Simulation summary

Crystal  Space group  System  Functional  Result
Mg5RhAu2In2  P4/mbm  197Au Mössbauer spectrum  r2SCAN meta-GGA  Au Mössbauer ΔE$_Q$ 0.97 mm/s; electric field gradient (EFG) V$_{zz}$ at gold nuclei 8.63 ×10²¹ V/m²; η$_Q$(Au) 0.59
Mo-Au-Al compound MoAuAl$_2$  P4/mmm, no. 123  197Au Mössbauer spectrum  r2SCAN meta-GGA  Au Mössbauer ΔE$_Q$ 3.96 mm/s; electric field gradient (EFG) V$_{zz}$ at gold nuclei 37.4 ×10²¹ V/m²; η$_Q$(Au) 0.00
Ca-Au-In-Sn compound Ca$_3$AuIn$_3$Sn$_2$  P-62m, no. 189  197Au Mössbauer spectrum  r2SCAN meta-GGA  Au Mössbauer ΔE$_Q$ -0.16 mm/s; electric field gradient (EFG) V$_{zz}$ at gold nuclei -1.49 ×10²¹ V/m²; η$_Q$(Au) 0.00
Sc2IrSi  P21/m  193Ir Mössbauer spectrum  r2SCAN meta-GGA  Ir Mössbauer ΔE$_Q$ -3.32 mm/s; electric field gradient (EFG) V$_{zz}$ at iridium nuclei -20.0 ×10²¹ V/m²; η$_Q$(Ir) 0.68
Ca-Y-Ir-Ga compound CaYIrGa  Amm2, no. 38  193Ir Mössbauer spectrum  r2SCAN meta-GGA  Ir Mössbauer ΔE$_Q$ 3.39 mm/s; electric field gradient (EFG) V$_{zz}$ at iridium nuclei 21.6 ×10²¹ V/m²; η$_Q$(Ir) 0.30
Sc-Ir-Zn compound ScIrZn$_2$  I4/mmm, no. 139  193Ir Mössbauer spectrum  r2SCAN meta-GGA  Ir Mössbauer ΔE$_Q$ -0.24 mm/s; electric field gradient (EFG) V$_{zz}$ at iridium nuclei -1.58 ×10²¹ V/m²; η$_Q$(Ir) 0.00
Fr-Au-Sn compound Fr$_3$AuSn$_4$  Pmmn, no. 59  197Au Mössbauer spectrum  r2SCAN meta-GGA  Au Mössbauer ΔE$_Q$ -4.33 mm/s; electric field gradient (EFG) V$_{zz}$ at gold nuclei -40.8 ×10²¹ V/m²; η$_Q$(Au) 0.10
Sr-Pd-Au compound SrPdAu$_4$  F-43m, no. 216  197Au Mössbauer spectrum  r2SCAN meta-GGA  Au Mössbauer ΔE$_Q$ -2.60 mm/s; electric field gradient (EFG) V$_{zz}$ at gold nuclei -24.5 ×10²¹ V/m²; η$_Q$(Au) 0.00
Y-Rh-Pd-Au compound YRhPdAu  Pmmm, no. 47  197Au Mössbauer spectrum  r2SCAN meta-GGA  Au Mössbauer ΔE$_Q$ -1.65 mm/s; electric field gradient (EFG) V$_{zz}$ at gold nuclei -15.1 ×10²¹ V/m²; η$_Q$(Au) 0.46
Ca-Pt-Ag-Au compound Ca$_4$PtAgAu$_2$  R-3m, no. 166  197Au Mössbauer spectrum  r2SCAN meta-GGA  Au Mössbauer ΔE$_Q$ 0.02 mm/s
SrMg2IrGa  P4/mmm  193Ir Mössbauer spectrum  r2SCAN meta-GGA  Ir Mössbauer ΔE$_Q$ -2.42 mm/s; electric field gradient (EFG) V$_{zz}$ at iridium nuclei -15.7 ×10²¹ V/m²; η$_Q$(Ir) 0.00
Ba3Au2  R-3c  197Au Mössbauer spectrum  r2SCAN meta-GGA  Au Mössbauer ΔE$_Q$ 0.12 mm/s; electric field gradient (EFG) V$_{zz}$ at gold nuclei 1.11 ×10²¹ V/m²; η$_Q$(Au) 0.00